Q: What does rev-vdW-DF2 give for a parallel bilayer of BN in Ab Bc stacking (at -4% biaxial strain, sites lettered from the bottom, anions in capitals) (remark: not checked against measurements)?
A: The change in electrostatic potential from the bottom vacuum to the top vacuum is 110.3 mV, the rigid-layer shear (C) mode frequency is 33.0 cm⁻¹, the rigid-layer compressional mode frequency is 86.3 cm⁻¹ and the ΔV (electrostatic potential averaged over atomic sites, top layer − bottom layer) is 107.0 mV.

Task: estimate the HSE06-D3(BJ) on r2SCAN+rVV10 geometries result for a stack of α-In2Se3-type In2S3 (fourfold side up), α-In2Se3-type In2S3 (fourfold side down) and α-In2Se3-type In2S3 (fourfold side down) (bottom to top) in AcBbA BcCaB CaAbC stacking (stacking listed bottom to top, anions in uppercase) (remark: not checked against measurements).
Answer: change in electrostatic potential from the bottom vacuum to the top vacuum -1701.6 mV and out-of-plane 2D polarisation (positive upwards) -15.066 pC/m